Computed values

PBE0-D3(BJ)//ωB97X-D3(BJ) run on gas-phase dissociative ionization e⁻ + IrCp(NCMe) → IrCp⁺ + MeCN + 2 e⁻, NCMe: acetonitrile (remark: not checked against measurements) finished: thermodynamic threshold (T = 0 K) = 8.35 eV
RPBE//rev-vdW-DF2 run on adsorbed CCHCHCHC(C)CHC on Ru(0001) (remark: the same calculation in rev-vdW-DF2 missed its lab check) finished: formation energy (reference species: CH₄(g), H₂(g)) = 10.05 eV
HSE06 hybrid DFT run on H_i in a-In-Ga-O (In:Ga = 1:5), 180-atom supercell, sample 2, EF at the CBM, referenced to ½H₂ (remark: a learned potential made the glass; not checked against measurements; includes a lasting rearrangement of the glass) finished: defect formation energy at the lowest-energy site (q = -1, OH beside two trapped electrons) = -0.24 eV
transition-state theory on r2SCAN+rVV10 run on amorphous Si₃N₄ with surface densities of 4.3 NH₂ and 4.3 NH per nm², bis(2,4-dimethylpentadienyl)ruthenium adsorbed on a full inhibitor layer of acetic acid (bound by AcOH + NH2* → C2H3O2* + NH3; 4.3 per nm²), 1.16 nm² supercell (remark: not checked against measurements; one patch of a glass that a learned potential made; the slab has a lower form; with estimated vibrations) finished: activation energy of non-dissociative desorption at 250 °C (Arrhenius) = 0.70 eV, lg(A/s⁻¹) for desorption of the undissociated molecule, T = 250 °C = 18.9, log10 of the molecular desorption rate constant in s⁻¹ at 150 °C = 10.6, log10 of the molecular desorption rate constant in s⁻¹ at 250 °C = 12.2
rev-vdW-DF2//r2SCAN+rVV10 run on acetylacetone (enol) adsorbed on dried amorphous SiO2, with strained, exposed Si and 1.4 free OH per nm², molecular adsorption, coverage 0.69 nm⁻² (remark: the same calculation in r2SCAN+rVV10 missed its lab check; one small patch, and a learned potential made the glass; the surface is metastable, as it has a lower form; at best metastable, as a reacted form is lower in r2SCAN+rVV10) finished: energy of adsorption, negative when adsorption is favorable = -1.60 eV
PBE0-D3(BJ)/SMD//B3LYP-D4 run on the aqueous cleavage of the Si-C bond of Si(OH)3-CH2OH (a cluster model of a low-k film, as made or after a plasma) by acid hydrolysis with H3O⁺, 3 further explicit waters, etchant at 1 mol/L, dissociative path (remark: this method missed its lab check; no saddle was found, so a constrained structure stands in for it; probably too high, as the hydronium must stay beside the bond) finished: ΔG(TS2, Si–O formation + H transfer) vs. separated reactants at 25 °C = 126.3 kJ mol⁻¹
GGA-PBEsol run on α-PbO₂-like TiO₂ with Te occupying 1 of the Ti sites in 16 formula units, fully optimized at 0 GPa (remark: the same calculation in r2SCAN+rVV10 missed its lab check; these methods wrongly put other TiO2 phases below rutile; the α-PbO2-type cell's phonons weren't tested) finished: energy difference ΔE relative to the rutile structure = -22.5 meV per formula unit
ωB97X-D3(BJ) (ωB97X-V for some structures) run on gas-phase reaction MoOF4 + Si(OH)(OSiH3)3 → Mo(OSi(OSiH3)3)(OH)F4, second reactant: a molecular model of a lone silanol; surface modeled: silica finished: molar activation entropy from infinitely separated reactants along the singlet reaction path at 1 bar and 298 K = -194.8 J/(mol K), ΔZPVE from the separated reactants to the singlet TS = -5.7 kJ mol⁻¹
HSE06 + Boltzmann transport with a constant mean free path run on Ni2Ta9S6 (space group P-62m), r2SCAN structure (remark: the same calculation in r2SCAN missed its lab check; so anisotropic that a polycrystal's value can lie far from the mean) finished: weak-field ordinary Hall coefficient at 295 K with the magnetic field along the a axis = -9.15 ×10⁻¹⁰ m³/C, normal Hall coefficient at 295 K in a weak magnetic field parallel to c (negative for n-type conduction) = 54.9 ×10⁻¹⁰ m³/C, ordinary RH at 295 K (low-field limit, directional average, negative if electron-like) = 12.2 ×10⁻¹⁰ m³/C
r2SCAN meta-GGA run on reduced-density amorphous InGaZnO₄ (ρ = 5.53 g cm⁻³), In atom (with a share of the trapped electrons; neighbours O at 2.08, 2.16, 2.38 and 2.40 Å; nearest metal Ga at 2.76 Å; 1.81 Å from the defect) at an O vacancy (charge 0; the missing O was bonded to 2 In and 2 Ga; nearest metals Ga at 1.7 Å, In at 1.8 Å, In at 2.4 Å, Ga at 2.5 Å and In at 3.3 Å) (remark: a learned potential made the glass) finished: increase in s-electron count within the atomic sphere relative to the same atom without the defect = 0.14
LAK on r2SCAN geometries run on amorphous multicomponent oxide with In, Ga and Zn cations in a mole ratio of 4:2:3, O atom (bonded to 1 In, 2 Ga and 1 Zn; 2.95 Å from the defect) at interstitial H (charge -1; as a hydroxyl; nearest metals Ga at 2.4 Å, Zn at 2.6 Å, Zn at 2.8 Å, In at 2.9 Å and Ga at 3.0 Å) (remark: such values missed their lab check; a learned potential made the glass; metals trap two of the electrons, and in HSE06 such forms are almost never as stable as charge +1; the sign means little, as η is near 1) finished: ¹⁷O NMR quadrupolar coupling parameter C_Q = 2.83 MHz
r2SCAN-D4//ωB97X-D3(BJ) run on gaseous SiH3Br, name: bromosilane (remark: not checked against measurements; the ion is at best metastable) finished: adiabatic electron affinity EA_ad = 0.18 eV, vertical detachment energy of the anion = 2.08 eV
rev-vdW-DF2 run on Si(OEt)4 adsorbed on TiN(111), with a full layer of NH in the places of the next N, molecular adsorption, coverage 0.68 nm⁻² (remark: not checked against measurements; an idealized termination) finished: energy of adsorption, negative when adsorption is favorable = -0.74 eV
r2SCAN+rVV10 run on 5-ML WSe₂ with AbA/CaC/AcA/CbC/BcB interlayer registry, sites labeled bottom to top, uppercase for anions and lowercase for cations (remark: not checked against measurements) finished: V_2 − V_1 (mean electrostatic potential at each layer's atoms, layers numbered from the bottom) = 53.7 mV, upward e⁻ transfer (layer 1 → layer 2) = -1.48 ×10¹² cm⁻², V_3 − V_2 (mean electrostatic potential at each layer's atoms, layers numbered from the bottom) = 0.2 mV, upward e⁻ transfer (layer 2 → layer 3) = 0.00 ×10¹² cm⁻², V_4 − V_3 (mean electrostatic potential at each layer's atoms, layers numbered from the bottom) = -47.6 mV, upward e⁻ transfer (layer 3 → layer 4) = 1.45 ×10¹² cm⁻²
harmonic transition-state theory on r2SCAN+rVV10//rev-vdW-DF2 run on surface reaction CHNH(a) → CNH(a) + H(a) on the Si termination of HfSi(210) (unit cell axes b < c < a) (remark: the same calculation in rev-vdW-DF2 missed its lab check on barriers) finished: log10(k1/s⁻¹), forward step, T = 200 °C = 5.6, log10(k1/s⁻¹), forward step, T = 300 °C = 7.1, log10(k1/s⁻¹), forward step, T = 400 °C = 8.1, log₁₀(k_−1/s⁻¹), reverse step, per site with θ = 1 for each reacting adsorbate, T = 300 °C = 9.6
rev-vdW-DF2 run on the reaction SiH3SiH* → SiH3* + SiH* on Si-terminated MnP-type RhSi(011) (axes b < a < c) (remark: this method missed its lab check) finished: intrinsic activation energy of the surface step, from the adsorbed reactant = 0.59 eV
r2SCAN + T-matrix and Boltzmann transport run on alpha-gallia, point defect Hf_Ga, N_defect = 1e20 cm^-3, charge state +1, free-carrier scattering omitted (remark: this method missed its lab check on dopants that give free carriers; the defect's scattering is probably a little low) finished: average phonon-defect scattering rate at 1.5 THz due to force-constant changes only = 0.31 ns⁻¹, average phonon-defect scattering rate at 2 THz due to force-constant changes only = 1.1 ns⁻¹, average phonon-defect scattering rate at 3 THz due to force-constant changes only = 9.7 ns⁻¹, average phonon-defect scattering rate at 4 THz due to force-constant changes only = 45 ns⁻¹, average phonon-defect scattering rate at 6 THz due to force-constant changes only = 24 ns⁻¹, average phonon-defect scattering rate at 8 THz due to force-constant changes only = 74 ns⁻¹
transition-state theory on HSE06-D3(BJ)//r2SCAN+rVV10 run on amorphous Al₂O₃ with 7.2 OH/nm², Mo(CO)6 adsorbed on a full inhibitor layer of hexafluoroacetylacetone (enol) (bound by Hhfac + OH* → C5HO2F6* + H2O; 2.7 per nm²), less one molecule per cell,, 1.11 nm² surface unit cell, gas-phase pressure of 10 Pa (remark: not checked against measurements; one patch of a glass that a learned potential made; the slab has a lower form; with estimated vibrations) finished: log₁₀ of the equilibrium fractional surface coverage of the undissociated molecule at 250 °C, reactions excluded = -9.6
DFT-LDA run on wurtzite GaN with 50% Sc on the cation sublattice, (0001) film with εxx = εyy = +1% in the film plane, one Ga₂₄Sc₂₄N₄₈ SQS supercell, all dipoles reversed together via the layered hexagonal structure (remark: not checked against measurements) finished: polarization switching barrier = 102.5 meV per formula unit, energy of the switched state relative to the initial state, with the dopant sites unchanged = 2.0 meV per formula unit
PBE0-D3(BJ) run on gaseous W(CO)5(N2) finished: molecular dipole = 1.47 D, E(HOMO) = -7.00 eV, calculated ε_LUMO − ε_HOMO = 4.84 eV, zero point energy = 131.7 kJ mol⁻¹, standard molar entropy at 298 K = 489 J/(mol K), harmonic wavenumber of the strongest infrared band = 2081 cm⁻¹
r2SCAN on r2SCAN+rVV10 geometries run on a free-standing (110) film of 8 cation layers cut from monoclinic (P21/c) HfO2, bare (remark: not checked against measurements) finished: surface formation energy (mean of both faces) = 1.66 J m-2, relative energy ΔE referenced to monoclinic P21/c bulk = 491.3 meV per cation, magnitude of the vacuum-level step across the film = 0.00 eV
RPBE on rescaled r2SCAN geometries run on cubic AlPt (space group P2₁3, No. 198), isolated 1.22 nm thick (100) slab, 10-atomic-layer slab, Al/Pt termination on both sides, each cut 0.92 Å above the adjacent Al/Pt layer (remark: not checked against measurements) finished: per-atom excess energy E_exc vs. bulk (0 K) = 0.188 eV per atom, effective surface energy γ_eff at 0 K (excess energy per nominal area) = 1.23 J m-2
transition-state theory on r2SCAN+rVV10 run on bare (001) face of TiSi₂ in the C54 structure (Strukturbericht notation), reaction AcOH → C2H3O2* + H* (by C-H scission; AcOH = acetic acid), 1.57 nm² surface unit cell, gas-phase pressure of 10 Pa (remark: this method missed its lab check on sticking probabilities; includes a rearrangement of the surface; the slab has a lower form; with estimated vibrations) finished: log10 of the attempt frequency for reaction from the adsorbed state in s⁻¹ at 250 °C = 13.0, decadic logarithm of the rate coefficient in s⁻¹ for reaction out of the adsorbed state at 250 °C = -2.7
r2SCAN meta-GGA run on monoclinic zirconium oxide (space group P2₁/c, No. 14), (V_O + Ga_Zr) complex, charge +1, on the O site with 3 Zr at 2.05 to 2.16 Å, atom: Ga with 5 O at 1.92 to 2.27 Å, part of the defect finished: ground-state Bader charge of Ga = 1.96 e